ωB97M-V/SMD//B3LYP-D4 with no outer waters predicts that the aqueous conversion of [Co(C3H6NO3)(H2O)4]⁺ (octahedral, quartet, ligand bound by 1 amine N and 1 carboxyl O, protonated at alcohol O) to [Co(C3H6NO3)(H2O)3]⁺ (octahedral, quartet, ligand bound by 1 alcohol OH, 1 amine N and 1 carboxyl O, protonated at coordinated alcohol O) (balanced by liquid water; ligand, in any protonation state: L-serinate) (remark: not checked against measurements) has a ΔG° at 25 °C of -1.8 kJ mol⁻¹.
LC-ωPBE-D3(BJ)/SMD//B3LYP-D4 with no outer waters gives the aqueous conversion of [Ce(C3H3O4)(H2O)7]²⁺ (capped square antiprismatic, doublet, ligand bound by 2 carboxyl O, protonated at carboxyl O) to [Ce(C3H3O4)(H2O)8]²⁺ (tricapped trigonal prismatic, doublet, ligand bound by 1 carboxyl O, protonated at carboxyl O) (balanced by liquid water; ligand, in any protonation state: malonate) (remark: not checked against measurements) a ΔG° at 25 °C of 8.9 kJ mol⁻¹.
ωB97M-V/SMD//B3LYP-D4 with no outer waters predicts that the aqueous conversion of [Cu(C2H4NO2)(H2O)4]⁺ (octahedral, doublet, ligand bound by 1 amine N and 1 carboxyl O) to [Cu(C2H4NO2)(H2O)3]⁺ (square pyramidal, doublet, ligand bound by 1 amine N and 1 carboxyl O) (balanced by liquid water; ligand, in any protonation state: glycinate) (remark: not checked against measurements) has a ΔG° at 25 °C of -1.6 kJ mol⁻¹.
LC-ωPBE-D3(BJ)/SMD//B3LYP-D4 with no outer waters gives the aqueous conversion of [In(C3H7NO2)(OH)(H2O)4]²⁺ (octahedral, singlet, ligand bound by 1 carboxyl O, protonated at amine N) to [In(C3H7NO2)(OH)(H2O)3]²⁺ (octahedral, singlet, ligand bound by 2 carboxyl O, protonated at amine N) (balanced by liquid water; ligand, in any protonation state: β-alaninate) (remark: not checked against measurements) a ΔG° at 25 °C of 0.8 kJ mol⁻¹.
ωB97M-V/SMD//B3LYP-D4 with no outer waters gives the change from [Zr(OH)₄(H₂O)₂] (distorted octahedron, spin multiplicity 1) to [Zr(OH)₄(H₂O)] (trigonal bipyramid, spin multiplicity 1) in aqueous medium (stoichiometry completed with H₂O(l)) (remark: not checked against measurements) a ΔG° at 25 °C of 7.4 kJ mol⁻¹.
ωB97M-V/SMD//B3LYP-D4 with no outer waters predicts that the aqueous conversion of [CuF(OH)(H2O)3] (square pyramidal, doublet) to [CuF(OH)(H2O)4] (octahedral, doublet) (stoichiometry completed with H₂O(l)) (remark: not checked against measurements) has a ΔG° at 25 °C of 6.0 kJ mol⁻¹.
PBE0-D3(BJ)/SMD//B3LYP-D4 with no outer waters gives the aqueous conversion of [SiO(C6H4O2)(OH)2]²⁻ (tetrahedral, singlet, ligand bound by 1 phenolic O) to [Si(C6H4O2)(OH)4]²⁻ (trigonal bipyramidal, singlet, ligand bound by 1 phenolic O) (balanced by liquid water; ligand, in any protonation state: catecholate) (remark: not checked against measurements) a ΔG° at 25 °C of 12.7 kJ mol⁻¹.
ωB97M-V/SMD//B3LYP-D4 with no outer waters predicts that the aqueous conversion of [La(HO2)3(H2O)3] (roughly tricapped trigonal prismatic, singlet, ligand bound by 3 O and 3 OH, protonated at coordinated O ×3) to [La(HO2)3(H2O)3] (dodecahedral, singlet, ligand bound by 3 O and 2 OH, protonated at O and coordinated O ×2) (ligand, in any protonation state: peroxide) (remark: not checked against measurements) has a ΔG° at 25 °C of 21.0 kJ mol⁻¹.
ωB97M-V/SMD//B3LYP-D4 with no outer waters predicts that the aqueous conversion of [Mg(C2H4O7P2)(H2O)4]²⁻ (octahedral, singlet, ligand bound by 2 phosphoryl O, protonated at alcohol O) to [Mg(C2H5O7P2)(OH)(H2O)]²⁻ (tetrahedral, singlet, ligand bound by 2 phosphoryl O, protonated at alcohol O and phosphoryl O) (balanced by liquid water; ligand, in any protonation state: 1-hydroxyethane-1,1-diphosphonate) (remark: not checked against measurements) has a ΔG° at 25 °C of 25.0 kJ mol⁻¹.
r²SCAN-D4/SMD//B3LYP-D4 with no outer waters predicts that the aqueous conversion of [WO(C3H4O3)(OH)2(H2O)] (distorted octahedral, singlet, ligand bound by 1 alcohol O and 1 carboxyl O) to [WO(C3H4O3)(OH)2] (square pyramidal, singlet, ligand bound by 1 alcohol O and 1 carboxyl O) (balanced by liquid water; ligand, in any protonation state: L-lactate) (remark: not checked against measurements) has a ΔG° at 25 °C of 13.8 kJ mol⁻¹.
r²SCAN-D4/SMD//B3LYP-D4 with no outer waters predicts that the aqueous conversion of [CoCl(H2O)5]²⁺ (octahedral, singlet) to [CoCl(H2O)5]²⁺ (octahedral, quintet) (remark: not checked against measurements) has a ΔG° at 25 °C of 19.0 kJ mol⁻¹.
LC-ωPBE-D3(BJ)/SMD//B3LYP-D4 with no outer waters predicts that the aqueous conversion of [Pb(NH2OH)2(H2O)3]²⁺ (roughly square pyramidal, singlet, ligand bound by 1 O on N and 1 amine N, protonated at O on N and amine N) to [Pb(NH2OH)2(H2O)]²⁺ (trigonal pyramidal, singlet, ligand bound by 2 O on N, protonated at amine N ×2) (balanced by liquid water; ligand, in any protonation state: hydroxylamine) (remark: not checked against measurements) has a ΔG° at 25 °C of -3.8 kJ mol⁻¹.